Computed values

Zn3CdS3Se (R3m), +3% (0001) biaxial strain by GGA-PBEsol → lowest optical phonon frequency at Γ (imaginary shown as negative) 64.47 1/cm
layered antiperovskite Na4OI2 by GGA-PBEsol → lowest optical phonon frequency at Γ (imaginary shown as negative) 51.18 1/cm
ZnSnSe2 (R-3m) by PET-MAD-S 1.6 (machine-learned potential) → lowest optical phonon frequency at Γ (imaginary shown as negative) -61.98 1/cm
Ag3HfC (Pm-3m) by DFT-LDA → lowest optical phonon frequency at Γ (imaginary shown as negative) -33.67 1/cm
monoclinic NiP2, biaxially strained by +1.6% in the (100) plane, cell otherwise fixed by GGA-PBEsol → lowest optical phonon frequency at Γ (imaginary shown as negative) 104.3 1/cm
ordered Mg0.75Zn0.25O (Pm-3m) by r²SCAN → lowest optical phonon frequency at Γ (imaginary shown as negative) 190.4 1/cm, ε_∞ (isotropic average) 3.434, orientationally averaged refractive index in the long-wavelength limit 1.853, birefringence (n_e − n_o) 0.000
Ta3Te4 (P63/m) by MACE-MPA-0 (machine-learned potential) → lowest optical phonon frequency at Γ (imaginary shown as negative) 39.56 1/cm
CdBeSeTe (P3m1) by r²SCAN → lowest optical phonon frequency at Γ (imaginary shown as negative) 50.09 1/cm
ScLuSi2O7 (C2) by MACE-MPA-0 (machine-learned potential) → lowest optical phonon frequency at Γ (imaginary shown as negative) 117.5 1/cm
PdS2 (Pa-3), constrained to the PdSe2 lattice by PET-OMAD-S (machine-learned potential) → lowest optical phonon frequency at Γ (imaginary shown as negative) 70.74 1/cm
ordered Si0.5Ge2.5P4 (Pm) by PET-OMAD-S (machine-learned potential) → lowest optical phonon frequency at Γ (imaginary shown as negative) -152.5 1/cm
hexagonal CdTe, +2% (0001) biaxial strain by Stillinger-Weber (force field) → lowest optical phonon frequency at Γ (imaginary shown as negative) 47.42 1/cm
AlFeN2O8 (C2) by SevenNet-l3i5 (machine-learned potential) → lowest optical phonon frequency at Γ (imaginary shown as negative) 103.0 1/cm
BAl2Sb3 (I-4m2) by SevenNet-l3i5 (machine-learned potential) → lowest optical phonon frequency at Γ (imaginary shown as negative) 70.43 1/cm
ordered Sn0.25Si0.75 (P3m1) by rSCAN → lowest optical phonon frequency at Γ (imaginary shown as negative) 75.70 1/cm
AlTiO3 (R3c) by MACE-MPA-0 (machine-learned potential) → lowest optical phonon frequency at Γ (imaginary shown as negative) 207.5 1/cm
InBSF4 (F-43m) by r²SCAN → lowest optical phonon frequency at Γ (imaginary shown as negative) -86.60 1/cm
GeSe, sheet, +4.8% uniaxial strain along a shortest lattice vector, other dimensions held by GGA-PBEsol → lowest optical phonon frequency at Γ (imaginary shown as negative) 18.50 1/cm
RuO2 (P42/mnm), pressurized to 3 GPa by WC → lowest optical phonon frequency at Γ (imaginary shown as negative) 162.8 1/cm
rutile-type ZnF2, +1.6% (001) biaxial strain by GGA-PBE → lowest optical phonon frequency at Γ (imaginary shown as negative) 74.55 1/cm
RbGeBrI2 (Cm), +1.2% uniaxial strain along [001] by PET-OMat-S (machine-learned potential) → lowest optical phonon frequency at Γ (imaginary shown as negative) 13.05 1/cm
ordered Cd0.6Zn0.4S (I4/mmm), constrained to the Mg3Zn2S5 lattice by GGA-PBEsol → lowest optical phonon frequency at Γ (imaginary shown as negative) 39.71 1/cm
delafossite CuScO2 (R-3m), pressurized to 4.5 GPa by GGA-PBEsol → lowest optical phonon frequency at Γ (imaginary shown as negative) 129.6 1/cm, ε_∞ (isotropic average) 6.155, orientationally averaged refractive index in the long-wavelength limit 2.481, birefringence (n_e − n_o) -0.171
α-quartz SiO2 (P3221), +2% (0001) biaxial strain by BKS (force field) → lowest optical phonon frequency at Γ (imaginary shown as negative) 158.6 1/cm